First-principles data

- alpha-quartz silicon(IV) oxide (P3$_2$21), Hf-F pair ($\mathrm{Hf_{Si}}$–$\mathrm{F_{O}}$), μ$_{tot}$(q = 0) = 1 μB, μ$_{tot}$(q = -1) = 0 μB, q = 0 in a metastable atomic configuration: HISS + one-dimensional multiphonon theory with HSE06 coupling (remark: one charge is never the lowest (negative U); it has rearranged away from the named sites; one vibration describes it poorly; depends on where the coupling is taken; such values missed their lab check badly, and real capture can be far faster) direct multiphonon capture cross-section at 300 K (electron capture at charge 0) 5.5e-15 cm²
- polar orthorhombic hafnium dioxide (Pca2$_1$), C atom occupying an O lattice site ($\mathrm{C_{O}}$), at the O site with 4 Hf neighbors (average distance 2.18 Å), spin moment 0 μB in the +6 charge state and 1 μB in the +5 charge state, with the +5 charge state in a metastable structure: r²SCAN + one-dimensional multiphonon theory with HSE06 coupling (remark: it has rearranged away from the named sites; one charge is never the lowest (negative U); an unsure charge correction; a lower structure may be missing; from an extrapolated curve; other routes probably dominate; such values missed their lab check badly, and real capture can be far faster) direct multiphonon capture cross-section at 300 K (electron capture at charge +6) 1.9e-14 cm²
- sinoite (disilicon dinitride oxide), P atom occupying a Si lattice site ($\mathrm{P_{Si}}$), spin-polarized, total moment 0 μB at charge state +1 and 1 μB at charge state 0: r²SCAN + one-dimensional multiphonon theory with HSE06 coupling (remark: one charge is never the lowest (negative U); such values missed their lab check badly, and real capture can be far faster) direct multiphonon capture cross-section at 300 K (hole capture at charge 0) 1.2e-19 cm²
- diamond cubic elemental silicon, Li-Au pair ($\mathrm{Li_{i}}$–$\mathrm{Au_{Si}}$), spin-polarized, total moment 1 μB at charge state -1 and 0 μB at charge state -2: DD-r²SCAN + one-dimensional multiphonon theory with HSE06 coupling (remark: the carrier changes its orbital on the way; such values missed their lab check badly, and real capture can be far faster) direct multiphonon capture cross-section at 300 K (electron capture at charge -1) 1.1e-17 cm²
- antiferrodistortive strontium titanium oxide, Co atom occupying a Ti lattice site ($\mathrm{Co_{Ti}}$), μ$_{tot}$(q = 0) = 1 μB, μ$_{tot}$(q = -1) = 2 μB, q = -1 in a metastable atomic configuration: HSE06 + one-dimensional multiphonon theory (remark: the spin is unsure; a lower electronic state was found; depends on the cell's size; may include a distortion of the host itself; other routes probably dominate; such values missed their lab check badly, and real capture can be far faster) direct multiphonon capture cross-section at 300 K (hole capture at charge -1) 2.6e-15 cm², direct multiphonon capture cross-section at 150 K (hole capture at charge -1) 4.4e-15 cm², direct multiphonon capture cross-section at 450 K (hole capture at charge -1) 1.9e-15 cm², direct multiphonon capture coefficient at 300 K (hole capture at charge -1) 1.7e-08 cm³/s, activation energy of the capture cross-section near 300 K (hole capture at charge -1) -0.02 eV
- zinc-blende gallium monoarsenide (F$\bar{4}$3m), H-S pair ($\mathrm{H_{i}}$–$\mathrm{S_{As}}$), μ$_{tot}$(q = +2) = 0 μB, μ$_{tot}$(q = +1) = 1 μB, q = +2 in a metastable atomic configuration: HSE06 + one-dimensional multiphonon theory (remark: one charge is never the lowest (negative U); the pair isn't bound at some charges; depends on where the coupling is taken; such values missed their lab check badly, and real capture can be far faster) direct multiphonon capture cross-section at 300 K (hole capture at charge +1) 9.1e-17 cm², direct multiphonon capture cross-section at 150 K (hole capture at charge +1) 3.6e-17 cm², direct multiphonon capture cross-section at 450 K (hole capture at charge +1) 1.2e-16 cm², direct multiphonon capture coefficient at 300 K (hole capture at charge +1) 1.4e-09 cm³/s, activation energy of the capture cross-section near 300 K (hole capture at charge +1) 0.02 eV
- β-trisilicon tetranitride, Si-Mg pair ($\mathrm{Si_{N}}$–$\mathrm{Mg_{Si}}$), at the N site with 3 Si neighbors (average distance 1.74 Å), spin moment 0 μB in the -1 charge state and 1 μB in the -2 charge state, with the -1 charge state in a metastable structure: r²SCAN + one-dimensional multiphonon theory with HSE06 coupling (remark: from an extrapolated curve; depends on where the coupling is taken; such values missed their lab check badly, and real capture can be far faster) direct multiphonon capture cross-section at 300 K (electron capture at charge -1) 2.2e-18 cm²
- wurtzite ZnO (P63mc), Si on Zn's site next to a vacancy of O, net spin 1 μB at charge +3 and 0 μB at charge +2: DD-r²SCAN + one-dimensional multiphonon theory with HSE06 coupling (remark: one charge is never the lowest (negative U); the pair isn't bound at some charges; from an extrapolated curve; near or past the s-wave limit, so it only shows fast capture; such values missed their lab check badly, and real capture can be far faster) direct multiphonon capture cross-section at 300 K (electron capture at charge +3) 4.1e-13 cm²
- rutile SnO2 (P42/mnm), interstitial O, net spin 1 μB at charge +1 and 0 μB at charge 0: HISS + one-dimensional multiphonon theory with HSE06 coupling (remark: other routes probably dominate; such values missed their lab check badly, and real capture can be far faster) direct multiphonon capture cross-section at 300 K (hole capture at charge 0) 8.5e-19 cm²
- wurtzite gallium mononitride (P6$_3$mc), F-vacancy pair ($\mathrm{F_{i}}$–$\mathrm{V_{Ga}}$), spin-polarized, total moment 1 μB at charge state -1 and 0 μB at charge state -2: DD-r²SCAN + one-dimensional multiphonon theory with HSE06 coupling (remark: such values missed their lab check badly, and real capture can be far faster) direct multiphonon capture cross-section at 300 K (electron capture at charge -1) 1.8e-19 cm²
- indium gallium zinc oxide (P2/m), vacancy-Ga pair ($\mathrm{V_{Zn}}$–$\mathrm{Ga_{Zn}}$), cation-ordered structure, total magnetic moment 1 μB for q = +2 and 0 μB for q = +1: HSE06 + one-dimensional multiphonon theory (remark: one charge is never the lowest (negative U); depends on where the coupling is taken; such values missed their lab check badly, and real capture can be far faster) direct multiphonon capture cross-section at 300 K (hole capture at charge +1) 1.2e-18 cm², direct multiphonon capture cross-section at 150 K (hole capture at charge +1) 1.2e-19 cm², direct multiphonon capture cross-section at 450 K (hole capture at charge +1) 3.4e-18 cm², direct multiphonon capture coefficient at 300 K (hole capture at charge +1) 9.9e-12 cm³/s, activation energy of the capture cross-section near 300 K (hole capture at charge +1) 0.07 eV
- corundum (aluminium oxide), vacancy-C pair ($\mathrm{V_{O}}$–$\mathrm{C_{O}}$), μ$_{tot}$(q = -1) = 1 μB, μ$_{tot}$(q = -2) = 0 μB, q = -2 in a metastable atomic configuration: HISS + one-dimensional multiphonon theory with HSE06 coupling (remark: such values missed their lab check badly, and real capture can be far faster) direct multiphonon capture cross-section at 300 K (electron capture at charge -1) 1.1e-20 cm²
- ordered Hf$_{0.5}$Zr$_{0.5}$O$_2$ (Pc), H-Al pair ($\mathrm{H_{i}}$–$\mathrm{Al_{Zr}}$), μ$_{tot}$(q = -1) = 1 μB, μ$_{tot}$(q = -2) = 0 μB, q = -1 in a metastable atomic configuration: DD-r²SCAN + one-dimensional multiphonon theory with HSE06 coupling (remark: one charge is never the lowest (negative U); such values missed their lab check badly, and real capture can be far faster) direct multiphonon capture cross-section at 300 K (electron capture at charge -1) 8.2e-18 cm²
- monoclinic zirconium oxide, Sc atom occupying a Zr lattice site ($\mathrm{Sc_{Zr}}$), spin-polarized, total moment 1 μB at charge state 0 and 0 μB at charge state -1: HSE06 + one-dimensional multiphonon theory (remark: the same atoms are lower as another defect; the carrier changes its orbital on the way; the host also self-traps holes; from an extrapolated curve; near or past the s-wave limit, so it only shows fast capture; such values missed their lab check badly, and real capture can be far faster) direct multiphonon capture cross-section at 300 K (hole capture at charge -1) 2.6e-13 cm², direct multiphonon capture cross-section at 150 K (hole capture at charge -1) 3.6e-13 cm², direct multiphonon capture cross-section at 450 K (hole capture at charge -1) 2.2e-13 cm², direct multiphonon capture coefficient at 300 K (hole capture at charge -1) 1.7e-06 cm³/s, activation energy of the capture cross-section near 300 K (hole capture at charge -1) -0.01 eV
- hafnon (hafnium(IV) silicate), Bi atom occupying a Hf lattice site ($\mathrm{Bi_{Hf}}$), spin-polarized, total moment 0 μB at charge state +1 and 1 μB at charge state 0: HISS + one-dimensional multiphonon theory with HSE06 coupling (remark: other routes probably dominate; depends on where the coupling is taken; such values missed their lab check badly, and real capture can be far faster) direct multiphonon capture cross-section at 300 K (hole capture at charge 0) 1.2e-21 cm²
- anatase (titanium(IV) oxide), Fe atom occupying a Ti lattice site ($\mathrm{Fe_{Ti}}$), spin-polarized, total moment 3 μB at charge state +1 and 4 μB at charge state 0: DD-r²SCAN + one-dimensional multiphonon theory with HSE06 coupling (remark: the same atoms are lower as another defect; the host also self-traps holes; from an extrapolated curve; such values missed their lab check badly, and real capture can be far faster) direct multiphonon capture cross-section at 300 K (hole capture at charge 0) 9.1e-17 cm²